At the HSE06 hybrid DFT level, Co<sub>5</sub>NiAl<sub>2</sub> (space group I4/mmm) (remark: doubtful: the cell and its end members may not have kept one structure) shows a mixing enthalpy with respect to Pm-3m Ni<sub>3</sub>Al and Pm-3m Co<sub>3</sub>Al of 35.11 meV atom⁻¹.